DFT results

PBE run on orthorhombic AlW3 (Immm), +3.6% uniaxial strain along [001], other dimensions held finished: average distance from each atom to its closest neighbor = 2.725 Å, min. Al–1NN distance = 2.744 Å, longest Al bond length in the first coordination shell = 3.209 Å
PBE run on monoclinic Zn3MgO4 (Pm), at 2 GPa finished: longest O bond length in the first coordination shell = 2.011 Å, relative volume change = -1.530 %